Calculated properties

- near-interfacial V_O defect with one N atom added, a-Al2O3 on a-In3GaZn2O8, 2.6 Å into the amorphous In3GaZn2O8 from interface 1: DFT-HSE06 (remark: one site in one model; not checked against measurements) binding energy of N relative to a free N atom (positive if bound), charge state +1 before and after binding 2.52 eV, binding energy of N relative to a free N atom (positive if bound), charge state 0 before and after binding 3.48 eV